Simulation summary

Ta2Ce2C3 (C2/m), (3 1 -1)-oriented surface by GGA-PBEsol -> specific surface energy 1.64 J/m²
chalcopyrite MgGeP2, (0 0 1)-oriented surface by r2SCAN+rVV10 -> specific surface energy 1.08 J/m²
AuCs2 (P-3m1), (01-13)-oriented surface by r2SCAN+rVV10 -> specific surface energy 0.14 J/m²
Rh2LiO4 (Fd-3m), (3 1 1)-oriented surface by r²SCAN -> specific surface energy 1.53 J/m²
Mg26Cd9SnTe36 (P-4m2), (112) surface by r²SCAN -> specific surface energy 0.46 J/m²
TaFeO4 (I41md), (1 1 0)-oriented surface by r²SCAN -> specific surface energy 1.12 J/m²
PdCaGe3 (Pm-3n), (2 1 1)-oriented surface by r²SCAN -> specific surface energy 0.66 J/m²
Al3Ga2Rh4 (I4/mmm), (1 1 0)-oriented surface by r²SCAN -> specific surface energy 1.43 J/m²
CdPmSrF7 (P-1), (0001)-oriented surface by r2SCAN+rVV10 -> specific surface energy 0.64 J/m²
Ag2Ta3 (C2/m), (0 0 1)-oriented surface by r²SCAN -> specific surface energy 0.85 J/m²
Ni3SmGe3 (I4/mmm), (0 0 1)-oriented surface, spin-restricted by r²SCAN -> specific surface energy 1.21 J/m²
BiKO2 (C2/c), (1 1 0)-oriented surface by r²SCAN -> specific surface energy 0.30 J/m²